Computed values

DFT-LDA predicts that CuInP2S6 (monolayer, structure type CuInP2S6) (at -1% biaxial strain, in a form with no polar shift, on the polar form's lattice) (remark: not checked against measurements) has a total energy minus that of the polar form of 185.82 meV per 10-atom cell.